Within LDA, Pca2₁ Hf0.5Zr0.5O2 with 6.25% Ba on cation sites, compensated by vacancies on 3.12% of O sites ((001) film under +2% biaxial strain, one quasirandom Hf15Zr15Ba2O62 supercell, lowest of the unconstrained polarization-reversal paths found, 32 f.u. reversed) (remark: not checked against measurements) is found to have a switching barrier of 38.2 meV per formula unit.